First-principles data

NaClF2 in R-3m was studied in GGA-PBEsol, where its lowest optical phonon at the zone centre (negative if imaginary) equals 136.1 cm⁻¹, its mean electronic relative permittivity equals 2.279, its long-wavelength refractive index (mean over directions) equals 1.510 and its birefringence (extraordinary less ordinary index) equals 0.338.